DFT results

Calculations on a complex of substitutional germanium and substitutional nitrogen in elemental silicon-I (charge 0, spin 1/2, about C3v symmetry, nucleus: Si with 3 Si at 2.34 to 2.35 Å and 1 Ge at 2.37 Å, 2.37 Å from the atom with the most spin, mean of 3 alike) with PBEsol on HSE06 geometries (remark: sensitive to the k-mesh) yield a ∫(ρ↑ − ρ↓) dV over the atom's Voronoi cell of 0.034 electrons.